{"compound": "RbBi", "space_group": "P21/c", "method": "r²SCAN+rVV10", "elastic constant (C11) [GPa]": 19.4, "elastic constant (C12) [GPa]": 8.2, "elastic constant (C13) [GPa]": 5.4, "elastic constant (C22) [GPa]": 26.5, "elastic constant (C23) [GPa]": 9.5, "elastic constant (C33) [GPa]": 20.9}